First-principles data

formula & case & theory & lowest principal value of the defect elastic dipole, q = +1, Fermi energy at the valence-band maximum (expansion positive) [eV] & intermediate principal value of the elastic dipole tensor (positive = expansive) for charge state +1, Fermi level at the VBM [eV] & most positive principal value of the elastic dipole tensor for charge state +1, Fermi level pinned at the VBM (positive for an expansive defect) [eV] \\
\hline
Si & Zn_{Si}-Cr_{i}, most stable geometry for each charge state & DD-r2SCAN & 2.5 & 2.5 & 10.6 \\